BaYO(BO3) (P21/c) by HSE => calculated direct band gap 6.25 eV, crystallographic density D_x 4.96 g cm⁻³
Ga₃CsTe₈Cl₁₂ (P1), no spin by r²SCAN+rVV10 => calculated band-gap energy 0.99 eV
ScMn₂SrAsO₃ (I4mm) by r²SCAN (remark: not an altermagnet) => spin polarisation of the current along its most favourable direction 0.00 %, largest altermagnetic band splitting 0.00 eV, average altermagnetic (AM) splitting of opposite-spin bands 0.000 eV
BiOF (R3) by r²SCAN => E_form -1.74 eV per atom
Fe₂O₉S₂ (C2/m) by r²SCAN+U+rVV10 => modulus of rigidity 41 GPa, Young modulus 103 GPa
Cu₂Bi₂O₅ (C2/c) by r²SCAN+rVV10 => cell volume per atom 13.4 Å3/atom
Si3BP5 (Cm) by r²SCAN+rVV10 => E_form -0.17 eV per atom
Ti₃Cu₄O₈(121̄) (P2/m) by r²SCAN => surface energy γ 0.38 J m⁻²
NaSbF6 (P21/c) by r²SCAN => E_form -2.73 eV per atom [measured: NaSbF6 (Fm-3m): formation enthalpy -2060 kJ/mol (298 K)]
Ca2MgO3 (Imm2) by r²SCAN => calculated direct band gap 3.90 eV
RhGa₆MnCo₄Sr₁₂As₆O₁₈ (C222) by GGA-PBEsol => net magnetization 0.01 Bohr magnetons per atom
TaAl₂CaS₆ (P1̄) by r²SCAN => calculated direct band gap 0.35 eV
Cr₄S₅ (Cmc2₁) by r²SCAN => net magnetization 1.56 Bohr magnetons per atom
OsFe₂MnTaGe(110) (Cmc2₁) by r²SCAN+rVV10 => surface energy γ 2.55 J m⁻²
ZrHfNi₂S₆ (P3̄m1) by r²SCAN+rVV10 => crystallographic density D_x 5.18 g cm⁻³, E_hull (compound itself excluded from the hull) 63 meV atom⁻¹, cohesive energy 5.31 eV per atom, electronic DOS g(E_F) 0.19 per eV per atom
Zr₇C₂ (R3m) by r²SCAN => crystallographic density D_x 6.27 g cm⁻³, E_hull (compound itself excluded from the hull) 22 meV atom⁻¹, cohesive energy 6.59 eV per atom, electronic DOS g(E_F) 0.50 per eV per atom